Computed values

With PET-OMAD-S (machine-learned potential), we obtain for LaCu2Ag2Si2 in P2/m a volume of 16.7 Å³/atom.
With HISS, we obtain for In2AlN2As in P3m1 a density of states within about 0.4 eV of the Fermi level of 0.050 states/eV per atom.